Computed values

tetragonal Al2BiSb in #122
functional: r2SCAN+SOC
depth of the split-off band below the valence-band maximum: 1.40 eV
spin-orbit-induced spin splitting in the valence band: 0.00 meV
spin-orbit-induced spin splitting in the conduction band: 0.00 meV

orthorhombic Y2IrAuAl4 in #38
functional: r²SCAN
ε_2^inter(0.5 eV): 37
ε_2^inter(0.75 eV): 26
ε_2^inter(1 eV): 20
ε_2^inter(1.25 eV): 19
ε_2^inter(1.5 eV): 23
ε_2^inter(2 eV): 24

FeRhIr4 in Pmmm
functional: r2SCAN+SOC
magnetocrystalline anisotropy K: 3.04 MJ/m³
magnetocrystalline energy: 1.6 meV per magnetic atom
μ₀H_a: 21 T
magnetic hardness parameter κ: 5.35
theoretical maximum energy product: 27 kJ/m³
magnetic polarization J (spin only): 0.37 T

tetragonal Mg3RhIn4 in #139
functional: r²SCAN
atomic volume: 20.3 Å³/atom

orthorhombic Ba3PN in #26
functional: r2SCAN+rVV10
valence-band separation E_v1 − E_v2: 0.00 eV

orthorhombic Ca2SnSe3 in #71
functional: r2SCAN+rVV10
shear elastic modulus: 32.2 GPa
elastic modulus (E): 80.5 GPa
Poisson's ratio: 0.25
volumetric mass density: 4.57 g/cc
B: 54.0 GPa
universal anisotropic index: 1.1

orthorhombic Cs2Pd3US6 in #69
functional: r2SCAN+rVV10
depth of the opposite-spin VBM below the overall VBM: 0.86 eV
CBM offset between the two spin channels: 0.45 eV

monoclinic Rb2Pd3P2 in #5
functional: r2SCAN+rVV10
principal component of the electric field gradient at the rubidium site: -5.26 ×10²¹ V/m²
rubidium electric field gradient (EFG) asymmetry parameter: 0.22
modulus of the rubidium nuclear quadrupole coupling e²Qq/h: 17.0 MHz
highest NQR transition frequency for Rb: 8.56 MHz
principal component of the electric field gradient at the phosphorus site: -3.35 ×10²¹ V/m²
phosphorus electric field gradient (EFG) asymmetry parameter: 0.78